Q: What does transition-state theory on rev-vdW-DF2 on r²SCAN+rVV10 geometries give for a free-standing h-BN monolayer with one N vacancy and one F atom on its surface (relaxed defect not equivalent on both faces, the upper face chosen by convention) (remark: not checked against measurements; only between two bound sites, not for getting free; leaving the opening costs more; rough, by a factor of ten or more; no tunnelling)?
A: The log10 k_pen (s⁻¹), from where it lands from above, 25 °C is -49.5 and the log10 k_pen (s⁻¹), from where it lands from above, 400 °C is -14.8.